Calculated properties

With transition-state theory on optB88-vdW//r2SCAN+rVV10, we obtain for the reaction HfCl4 → HfCl3* + Cl* at a full inhibitor layer of 3-hexyne (bound by hexyne → C6H9* + ½ H2; 3.2 per nm²), less one molecule per cell, on bare Ru(0001) (1.57 nm² cell, gas at 10 Pa) (remark: not checked against measurements; from a constrained structure, not a true saddle; the top may be a constrained point on the way into the layer; with estimated vibrations) an Arrhenius activation energy of the reaction from the adsorbed state at 250 °C of 0.38 eV, a common logarithm of the forward reaction rate coefficient (per second, from the adsorbed state) at 250 °C of 9.3, a log10 of the backward rate constant (s⁻¹) at 250 °C of 5.3 and a log10(r_fwd / s⁻¹) per site at 250 °C, reverse reaction neglected of 0.9.
With transition-state theory on optB88-vdW//r2SCAN+rVV10, we obtain for the reaction O-H* + SiMe2(C2H4CF3)(NMe2) → O-SiMe2(C2H4CF3)* + HNMe2 (SiMe2(C2H4CF3)(NMe2) = (dimethylamino)dimethyl(3,3,3-trifluoropropyl)silane) on amorphous SiO2 with 4.1 OH/nm² (1.45 nm² cell, gas at 10 Pa) (remark: r2SCAN+rVV10 missed its lab check on sticking probabilities; one patch of a glass that a learned potential made; the saddle may be that of another motion; the slab has a lower form) an Arrhenius activation energy of the reaction from the adsorbed state at 250 °C of 0.69 eV, a common logarithm of the forward reaction rate coefficient (per second, from the adsorbed state) at 250 °C of 5.0, a log10 of the backward rate constant (s⁻¹) at 250 °C of -0.1 and a log10 of the reactive sticking probability at 250 °C of -1.9.
With transition-state theory on HSE06-D3(BJ)//r2SCAN+rVV10, we obtain for the reaction O-H* + Ru(PhEt)(Et-chd) → O-Ru(PhEt)(Et-chd·H)* (Ru(PhEt)(Et-chd) = (1-ethyl-1,4-cyclohexadiene)(ethylbenzene)ruthenium) on amorphous Al2O3 with 7.2 OH/nm² (1.11 nm² cell, gas at 10 Pa) (remark: r2SCAN+rVV10 missed its lab check on sticking probabilities; a lower path may exist; crowded by its periodic images; one patch of a glass that a learned potential made; the slab has a lower form) an Arrhenius activation energy of the reaction from the adsorbed state at 250 °C of 1.69 eV, a common logarithm of the forward reaction rate coefficient (per second, from the adsorbed state) at 250 °C of -4.0, a log10 of the backward rate constant (s⁻¹) at 250 °C of 8.7 and a log10(r_fwd / s⁻¹) per site at 250 °C, reverse reaction neglected of -6.5.
With transition-state theory on optB88-vdW//r2SCAN+rVV10, we obtain for the reaction [C8H17O3P]H* + MoCl5 → [C8H17O3P]MoCl4* + HCl at a full inhibitor layer of octylphosphonic acid (bound by OctPO3H2 + NH2* → PC8H18O3* + NH3; 4.3 per nm²) on a-Si3N4 slab terminated by NH2 (4.3 nm⁻²) and NH (4.3 nm⁻²) (1.16 nm² cell, gas at 10 Pa) (remark: not checked against measurements; from a constrained structure, not a true saddle; its edge-sharing tetrahedra may be unusually reactive; one patch of a glass that a learned potential made; the products lie above the transition state; the slab has a lower form; with estimated vibrations) an Arrhenius activation energy of the reaction from the adsorbed state at 400 °C of 2.38 eV, a common logarithm of the forward reaction rate coefficient (per second, from the adsorbed state) at 400 °C of -7.1 and a log10 of the reactive sticking probability at 400 °C of -19.4.
With transition-state theory on rev-vdW-DF2//r2SCAN+rVV10, we obtain for the reaction HfCl4 → HfCl3* + Cl* at a full inhibitor layer of thiophene (bound by thiophene → C4H4S*; 2.7 per nm²) on bare W(110) (1.48 nm² cell, gas at 10 Pa) (remark: not checked against measurements; from a constrained structure, not a true saddle; with estimated vibrations) an Arrhenius activation energy of the reaction from the adsorbed state at 250 °C of 0.32 eV, a common logarithm of the forward reaction rate coefficient (per second, from the adsorbed state) at 250 °C of 10.0, a log10 of the backward rate constant (s⁻¹) at 250 °C of 11.6 and a log10(r_fwd / s⁻¹) per site at 250 °C, reverse reaction neglected of 1.5.
With transition-state theory on ωB97M-V//r2SCAN+rVV10, we obtain for the reaction O-H* + SiMe3(NMe2) → O-SiMe3* + HNMe2 (SiMe3(NMe2) = (dimethylamino)trimethylsilane) on hydroxylated m-HfO2(-111) (2.3 terminal OH/nm², 2.3 bridging OH/nm²) (1.31 nm² cell, gas at 10 Pa) (remark: r2SCAN+rVV10 missed its lab check on sticking probabilities; the adsorbed and transition states count from slightly different forms of the surface; the reference surface relaxed to a lower form) an Arrhenius activation energy of the reaction from the adsorbed state at 250 °C of 0.86 eV and a common logarithm of the forward reaction rate coefficient (per second, from the adsorbed state) at 250 °C of 4.4.
With transition-state theory on rev-vdW-DF2//r2SCAN+rVV10, we obtain for the reaction Ru(dmbd)(CO)3 → Ru(CO)3* + dmbd* (Ru(dmbd)(CO)3 = tricarbonyl(2,3-dimethylbutadiene)ruthenium) on clean (100) surface of TiN (1.16 nm² cell, gas at 10 Pa) (remark: this method missed its lab check on sticking probabilities; from a constrained structure, not a true saddle; with estimated vibrations) an Arrhenius activation energy of the reaction from the adsorbed state at 250 °C of 0.76 eV, a common logarithm of the forward reaction rate coefficient (per second, from the adsorbed state) at 250 °C of 5.8, a log10 of the backward rate constant (s⁻¹) at 250 °C of -5.0 and a log10 of the reactive sticking probability at 250 °C of -2.9.